Calculations on an interstitial Cu atom in zinc-blende InP with DD-RSH-CAM yield an Ec − ε(0/+) of 0.00 eV.
Calculations on the Hf5AlSn2 (100) surface (space group I4/mcm, No. 140) (top layer Hf, then Sn) with r²SCAN yield a work function of 4.3 eV.
Calculations on the (100) surface of LaCr2Si2C (space group P4/mmm) (ending in CrSi2 over LaCrC) with r²SCAN yield a work function of 5.2 eV.
With r2SCAN+U, we obtain for a neutral O monovacancy in Ba5Cr5O14 (space group C2/m, No. 12) (site 4i at 0.33 0 0.01, O-rich) a change in net magnetic moment of 2 Bohr magnetons.
Calculations on spinel ZnCr2O4 with r2SCAN+U yield a formation energy from the elements of -2.3 eV/atom. In the lab, ZnCr2O4 (Fd-3m) shows a formation enthalpy of -1548.1 kJ/mol (298 K).
Calculations on interstitial Li in MoO3-II (space group P21/m) (in equilibrium with the phases into which the crystal would decompose) with r2SCAN+rVV10 with HSE06 band edges (remark: further charges may be stable) yield a formation energy at the VBM for charge state +1 of -1.69 eV and a formation energy at the VBM for charge state 0 of 1.00 eV.
With r2SCAN+rVV10 with HSE06 band edges, we obtain for substitutional Br on the Se site in ordered MgSe0.75S0.25 (space group Pmn21, No. 31) (site 2a at 0 0.16 0.62, in the growth that favours it most) (remark: further charges may be stable) a defect formation energy E^f for a mid-gap Fermi level of -0.31 eV.
With r2SCAN with HSE06 band edges, we obtain for an interstitial H atom in tetragonal Mg2TiO4 a PL FWHM (300 K, hole capture, initial charge 0) of 0.71 eV.